Compound	Space group	Functional	Electric field gradient Vzz at Ta [×10²¹ V/m²]	EFG asymmetry parameter η at the Ta site	Magnitude of the Ta quadrupole coupling constant [MHz]	Highest nuclear quadrupole resonance frequency of tantalum [MHz]
TaNa5O5	C2/c	r²SCAN	24.4	0.55	1872	388